Computed values

Calculations on a neutral Au vacancy (12-fold site) in CaAu10Cu2 [P-1] (26-atom cell, from the pure elements) with PET-MAD-S 1.6 (machine-learned potential) yield a defect formation energy of 0.8 eV. With rVV10, we obtain for Li4H16AsP3C4O12 [P1] (remark: doubtful: the cell isn't fully relaxed) a m_e* of 0.71 m_e. Calculations on HfMo3 [Immm] with r2SCAN+SOC yield an average volume per atom of 17 Å³/atom. With HSE06, we obtain for the (110) surface of rutile MoO2 [P42/mnm] (6.5 Å film) (remark: doubtful: it includes the strain energy of another functional's geometry) a surface energy σ of 1.1 J/m2. Calculations on Ca2LaAl9 [R-3m] with r2SCAN+SOC yield a density of electronic states g(E) within roughly 0.4 eV on either side of the Fermi level of 0.414 states/eV per atom. With PBEsol, we obtain for neutral I_Bi in YbBi2O4I [P4/mmm] (32-atom supercell) a density of electronic states g(E) within roughly 0.4 eV on either side of the Fermi level of 2.249 states/eV per atom. With PBEsol, we obtain for a (100)-oriented surface of SrSeO3 [Pnma] (slab thickness = 18.7 Å) a valence band maximum below the vacuum level of 5.6 eV. Calculations on a (100)-oriented surface of GaSb [I-4m2] (slab thickness = 8.2 Å) with vdW-DF3-opt2 yield a density of electronic states g(E) within roughly 0.2 eV on either side of the Fermi level of 0.431 states/eV per atom. With WC, we obtain for In substituting for V in B2 VRu [Pm-3m] (25% In) a density of electronic states g(E) within roughly 0.4 eV on either side of the Fermi level of 1.149 states/eV per atom, a degree of spin polarisation around E_F of 20.97 %, a total spin magnetic moment of the cell of 0.943 μ_B and a largest atomic spin magnetic moment of 0.343 μ_B. With r2SCAN, we obtain for Sr4AsPClBr [P2/m] (remark: doubtful) a m_e* of 0.45 m_e. With HSE06, we obtain for N_O (site 4 of 4) in Ti3VO8 [P2/m] (sublattice concentration 1/32) a calculated maximum bandgap in the neighbourhood of the Fermi energy of 2.642 eV, a calculated gap between the highest occupied and lowest unoccupied levels of 2.642 eV, a total spin magnetic moment of the cell of 3 μ_B and a largest atomic spin magnetic moment of 0.858 μ_B. Calculations on a vanadium-for-Ta substitution in ZrTi2TaN4 [P2/m] (sublattice concentration 1/4) with PBEsol (remark: doubtful) yield a total spin magnetic moment of the cell of 0.000 μ_B. Calculations on neutral Bi_In (site 2 of 3) in In5Sn2Bi4 [P2/m] (vs. pure elements, 33 atoms/cell) with vdW-DF3-opt2 (remark: doubtful: it includes the strain energy of another functional's geometry) yield a defect formation energy of 0.2 eV. Calculations on Zn substituting for Si (4-fold site) in La2Pt4InSi3 [C222] (1 in 9) with vdW-DF yield a density of electronic states g(E) within roughly 0.4 eV on either side of the Fermi level of 0.540 states/eV per atom. With r2SCAN+rVV10, we obtain for Sn_Si (12-fold site) in Cr2Nb2C3Si [P3m1] (25% Sn-doped) a density of electronic states g(E) within roughly 0.4 eV on either side of the Fermi level of 0.440 states/eV per atom, a degree of spin polarisation around E_F of 25.99 %, a total spin magnetic moment of the cell of 17.02 μ_B and a largest atomic spin magnetic moment of 2.175 μ_B. With HSE06, we obtain for ZnSiSbAs [I212121] an E_f of -0.1 eV/atom.